First-principles data

pristine (-111) facet of m-ZrO2, Cl atom (bonded to Si; Cl-Si 2.21 Å) of intact adsorbed Si2Cl6, surface coverage 0.75 nm⁻² / PBEsol ΔSCF on r2SCAN+rVV10 geometries (remark: not checked against measurements; at best metastable, as a reacted form is lower) / core-level Cl 2p3/2 binding-energy shift (relative to Cl bonded to Si in gaseous Si2Cl6) -3.10 eV
clean (0001) surface of hexagonal La2O3, Cl atom (bonded to 3 La of the surface) of reacted SiMe3Cl (split into C3H9Si (on O) and Cl (on La)), surface coverage 0.83 nm⁻² / r2SCAN ΔSCF on r2SCAN+rVV10 geometries (remark: not checked against measurements; other products may be lower; a little less sure, as it converged slowly) / core-level Cl 2p3/2 binding-energy shift (relative to Cl bonded to Si in gaseous SiMe3Cl) -2.96 eV / final-state (screening) part of the Cl 2p3/2 shift (relative to Cl bonded to Si in gaseous SiMe3Cl) -1.55 eV
(111) facet of MgO, hydroxylated to 13.1 bridging OH per nm², Cl atom (in Cl3Ti; bonded to Ti; accepting an H bond from O; Cl-Ti 2.29 Å; one of 2 alike) of the adsorbed product of the step O-H* + TiCl4 → O-TiCl3* + HCl, surface coverage 1.09 nm⁻² / PBEsol ΔSCF on r2SCAN+rVV10 geometries (remark: not checked against measurements; the product may have lower forms) / core-level Cl 2p3/2 binding-energy shift (relative to Cl bonded to Ti in gaseous TiCl4) -4.92 eV
p(2×2) asymmetric-dimer reconstruction of clean Si(100), Cl atom (in Cl3Mo; bonded to Mo, and to Si of the surface; one of 2 alike) of reacted MoCl5 (split into Cl3Mo (on Si) and 2 × Cl (on Si)), surface coverage 0.85 nm⁻² / HSE06 ΔSCF on r2SCAN+rVV10 geometries (remark: not checked against measurements; other products may be lower) / core-level Cl 2p3/2 binding-energy shift (relative to Cl bonded to H in gaseous HCl) -3.41 eV
pristine AlN (10-10) facet, Cl atom (bonded to Ta) of intact adsorbed TaCl5, surface coverage 1.08 nm⁻² / r2SCAN ΔSCF on r2SCAN+rVV10 geometries (remark: not checked against measurements; partly dissociated, with a bond stretched by over 18%; at best metastable, as a reacted form is lower) / core-level Cl 2p3/2 binding-energy shift (relative to Cl bonded to Ta in gaseous TaCl5, a mean over 5 such atoms) -2.76 eV / initial-state part of the Cl 2p3/2 shift (relative to Cl bonded to Ta in gaseous TaCl5, a mean over 5 such atoms) -1.48 eV / final-state (screening) part of the Cl 2p3/2 shift (relative to Cl bonded to Ta in gaseous TaCl5, a mean over 5 such atoms) -1.28 eV
bare Ge(100), with buckled dimers (p(2×2)), Cl atom (bonded to B, and to Ge of the surface) of intact adsorbed BCl3, coverage 0.78 per nm² / PBEsol ΔSCF on r2SCAN+rVV10 geometries (remark: not checked against measurements; partly dissociated, with a bond stretched by over 18%; at best metastable, as a reacted form is lower) / core-level Cl 2p3/2 binding-energy shift (relative to Cl bonded to B in gaseous BCl3) -3.32 eV
clean (111) surface of iridium, Cl atom (in Cl4Mo; bonded to Mo, and to Ir of the surface; one of 3 alike) of the adsorbed product of the step MoCl5 → MoCl4* + Cl*, surface coverage 0.98 nm⁻² / RPBE ΔSCF on r2SCAN+rVV10 geometries (remark: not checked against measurements; the product may have lower forms) / core-level Cl 2p3/2 binding-energy shift (relative to Cl bonded to H in gaseous HCl, after adding the adsorbate-free surface's work function) -3.62 eV
SiO2(101) (α-cristobalite, OSiMe3: 2.4 nm⁻², OH: 2.4 nm⁻²), Cl atom (bonded to In; one of 3 alike) of intact adsorbed InCl3, surface coverage 0.61 nm⁻² / r2SCAN ΔSCF on r2SCAN+rVV10 geometries (remark: not checked against measurements; one of several forms of this termination) / core-level Cl 2p3/2 binding-energy shift (relative to Cl bonded to In in gaseous InCl3) -1.92 eV / initial-state part of the Cl 2p3/2 shift (relative to Cl bonded to In in gaseous InCl3) -1.10 eV / final-state (screening) part of the Cl 2p3/2 shift (relative to Cl bonded to In in gaseous InCl3) -0.82 eV
pristine (001) facet of m-HfO2, Cl atom (bonded to Ta; Cl-Ta 2.31 Å) of intact adsorbed TaCl5, surface coverage 0.95 nm⁻² / r2SCAN ΔSCF on r2SCAN+rVV10 geometries (remark: not checked against measurements; the surface is metastable, as it has a lower form; at best metastable, as a reacted form is lower) / core-level Cl 2p3/2 binding-energy shift (relative to Cl bonded to Ta in gaseous TaCl5, a mean over 5 such atoms) -1.47 eV / initial-state part of the Cl 2p3/2 shift (relative to Cl bonded to Ta in gaseous TaCl5, a mean over 5 such atoms) -0.34 eV / final-state (screening) part of the Cl 2p3/2 shift (relative to Cl bonded to Ta in gaseous TaCl5, a mean over 5 such atoms) -1.13 eV
clean (110) surface of molybdenum, Cl atom (bonded to W, and to 2 Mo of the surface) of intact adsorbed WOCl4, surface coverage 0.89 nm⁻² / PBEsol ΔSCF on r2SCAN+rVV10 geometries (remark: not checked against measurements; partly dissociated, with a bond stretched by over 18%; at best metastable, as a reacted form is lower) / core-level Cl 2p3/2 binding-energy shift (relative to Cl bonded to W in gaseous WOCl4, after adding the adsorbate-free surface's work function) -2.10 eV
bare β-Si3N4 (0001) surface, Cl atom (bonded to N of the surface) of reacted ClF3 (split into Cl (on N) and 3 × F (on Si)), surface coverage 0.67 nm⁻² / PBEsol ΔSCF on r2SCAN+rVV10 geometries (remark: not checked against measurements; the surface is metastable, as it has a lower form; other products may be lower; less sure, as electrons probably drifted into a level that the hole pulls down) / core-level Cl 2p3/2 binding-energy shift (relative to Cl bonded to 3 F in gaseous ClF3) -6.36 eV
bare α-Al2O3(0001), Cl atom (bonded to Ta, and to Al of the surface; one of 3 alike) of intact adsorbed TaCl5, coverage 0.73 per nm² / r2SCAN ΔSCF on r2SCAN+rVV10 geometries (remark: not checked against measurements) / core-level Cl 2p3/2 binding-energy shift (relative to Cl bonded to Ta in gaseous TaCl5, a mean over 5 such atoms) -1.21 eV / initial-state part of the Cl 2p3/2 shift (relative to Cl bonded to Ta in gaseous TaCl5, a mean over 5 such atoms) -0.47 eV / final-state (screening) part of the Cl 2p3/2 shift (relative to Cl bonded to Ta in gaseous TaCl5, a mean over 5 such atoms) -0.74 eV
hydroxylated (0001) surface of wurtzite ZnO with 5.6 bridging OH groups per nm², Cl atom (bonded to Zn of the surface) of reacted Si2Cl6 (split into Cl5Si2 (on O) and Cl (on Zn)), surface coverage 0.92 nm⁻² / r2SCAN ΔSCF on r2SCAN+rVV10 geometries (remark: not checked against measurements; the slab has an unscreened polarization field; other products may be lower) / core-level Cl 2p3/2 binding-energy shift (relative to Cl bonded to Si in gaseous Si2Cl6) -4.94 eV / initial-state part of the Cl 2p3/2 shift (relative to Cl bonded to Si in gaseous Si2Cl6) -3.32 eV / final-state (screening) part of the Cl 2p3/2 shift (relative to Cl bonded to Si in gaseous Si2Cl6) -1.62 eV
clean (111) surface of aluminum, Cl atom (in Cl2HSi; bonded to Si, and to Al of the surface) of reacted SiHCl3 (split into Cl2HSi (on Al) and Cl (on Al)), surface coverage 0.91 nm⁻² / r2SCAN ΔSCF on r2SCAN+rVV10 geometries (remark: not checked against measurements; other products may be lower) / core-level Cl 2p3/2 binding-energy shift (relative to Cl bonded to Si in gaseous SiHCl3, after adding the adsorbate-free surface's work function) -3.11 eV / initial-state part of the Cl 2p3/2 shift (relative to Cl bonded to Si in gaseous SiHCl3, after adding the adsorbate-free surface's work function) -0.33 eV / final-state (screening) part of the Cl 2p3/2 shift (relative to Cl bonded to Si in gaseous SiHCl3, after adding the adsorbate-free surface's work function) -2.78 eV
bare Cu(111), Cl atom (bonded to C, and to Cu of the surface; one of 2 alike) of intact adsorbed CCl4, coverage 1.14 per nm² / RPBE ΔSCF on r2SCAN+rVV10 geometries (remark: not checked against measurements; at best metastable, as a reacted form is lower) / core-level Cl 2p3/2 binding-energy shift (relative to Cl bonded to C in gaseous CCl4, after adding the adsorbate-free surface's work function) -2.28 eV
clean (111) surface of rhodium, Cl atom (in Cl3W; bonded to W, and to Rh of the surface) of the adsorbed product of the step WCl4* → WCl3* + Cl* (earlier: WCl5 dissociates at its bond to Cl), surface coverage 1.01 nm⁻² / r2SCAN ΔSCF on r2SCAN+rVV10 geometries (remark: not checked against measurements; the product may have lower forms) / core-level Cl 2p3/2 binding-energy shift (relative to Cl bonded to H in gaseous HCl, after adding the adsorbate-free surface's work function) -3.45 eV / initial-state part of the Cl 2p3/2 shift (relative to Cl bonded to H in gaseous HCl, after adding the adsorbate-free surface's work function) 0.90 eV / final-state (screening) part of the Cl 2p3/2 shift (relative to Cl bonded to H in gaseous HCl, after adding the adsorbate-free surface's work function) -4.35 eV